[MS0] Rb2SiS3 (space group #12), point defect Sr_Rb (5-fold site), 1 in every 12 substituted: computed widest gap near the Fermi level = 3.381 eV, computed gap between filled and empty levels = 0.000 eV
[HSE06 hybrid DFT] NiCu2Al2, (0001) film, about 10 Å thick (on the ordered crystal's own axes): computed band gap = 0.00 eV
[BEEF-vdW] MgVO3 (magnesium vanadium oxide) (space group #63), point defect W_V, 1 in every 8 substituted: net spin moment of the cell = 7 μB, largest spin moment on one atom = 1.001 μB
[PET-OMAD-S (machine-learned potential)] intermetallic Hf3Ti2In (space group #65), (010) surface plane, 19.8 Å thick: surface energy = 2.00 J/m²
[r2SCAN meta-GGA] intermetallic MoPt9In2 (space group #123), point defect Cu_Pt (site 3 of 4), 1 in every 18 substituted: density of states within about 0.4 eV of the Fermi level = 0.556 states/eV per atom
[GGA-PBEsol] La2ZrO5 (space group Cmcm), Ca substituting for La, 1 in 8: net spin moment of the cell = 0.987 μB, largest spin moment on one atom = 0.135 μB
[r2SCAN meta-GGA] Ba2SrFeO6 (space group I4/m), (100) surface, 8.8 Å film (remark: doubtful): surface energy = 1.02 J/m²
[HSE06 hybrid DFT] PtTeCl2 (space group #2), sheet, 2-layer-thick film: computed band gap = 2.09 eV
[DFT-LDA] intermetallic Ca5Mg (space group #123), neutral point defect V_Ca (site 3 of 3), 24 atoms per supercell: density of states within about 0.4 eV of the Fermi level = 1.129 states/eV per atom
[HISS+SOC] Sc2O (scandium oxide), (101) film, t ≈ 12 Å, outermost Sc atoms replaced with La: work function = 2.57 eV
[r2SCAN meta-GGA] RbCaH2F (space group #123), point defect Mg_Ca, 1 in every 6 substituted: computed widest gap near the Fermi level = 3.418 eV, computed gap between filled and empty levels = 3.418 eV
[GGA-PBEsol] intermetallic TiCu3 (space group #194): bulk modulus = 157 GPa
[optB88-vdW] TiSnS3Se (space group #44), (110) surface plane, 10.1 Å thick (remark: doubtful: it includes the strain energy of another functional's geometry): surface energy = 0.38 J/m²
[GGA-PBEsol] intermetallic Ta2Nb, (10-10) film, around 12 Å thick, {211} surface in the parent cubic setting, substitutional V on the outermost Ta sites: net magnetic moment = 0.39 μB per atom
[GGA-PBEsol] Ba2MnAs2O8 (space group #2), point defect Sn_As, 1 in every 4 substituted: net spin moment of the cell = 9 μB, largest spin moment on one atom = 3.958 μB
[r²SCAN+rVV10] intermetallic Ti4NiZn (space group #123), (110) surface plane, 8.4 Å thick: density of states within about 0.2 eV of the Fermi level = 0.835 states/eV per atom, spin polarisation near the Fermi level = 9.91 %, largest spin moment on one atom = 1.131 μB
[GGA-PBEsol] intermetallic ZrCoZn (space group #157), point defect Ru_Co (9-fold site), 1 in every 9 substituted: density of states within about 0.4 eV of the Fermi level = 0.838 states/eV per atom
[HSE06 hybrid DFT] ZrSe2Cl2, point defect F_Cl in a sheet, dopant: F, 8.33%: electron affinity = 4.08 eV
[HSE06 hybrid DFT] Ru2PtAl3 (space group Cmmm), Zn substituting for Al (14-fold site), 1 in 12: density of states within about 0.4 eV of the Fermi level = 0.242 states/eV per atom
[SCAN] intermetallic Hf6ReW2Pt3 (space group #65): density of states within about 0.4 eV of the Fermi level = 0.572 states/eV per atom
[r2SCAN meta-GGA] Sn6TeSe3S4 (space group #1) (remark: doubtful: it includes the strain energy of another functional's geometry): formation energy = -0.36 eV per atom
[OFR2] intermetallic Nb2RuPd5 (space group #55), neutral point defect O_i, 32 atoms per supercell: density of states within about 0.4 eV of the Fermi level = 0.500 states/eV per atom
[r²SCAN+SOC] Ba2CdSb2 (barium cadmium antimonide) (space group #36), (100) surface plane, 4.9 Å thick (remark: doubtful: it includes the strain energy of another functional's geometry): surface energy = 0.55 J/m²
[MS-B86bl] CsCl-type PdIn, point defect Mn_Pd, 1 in every 16 substituted: density of states within about 0.4 eV of the Fermi level = 0.376 states/eV per atom, spin polarisation near the Fermi level = -11.68 %, largest spin moment on one atom = 3.807 μB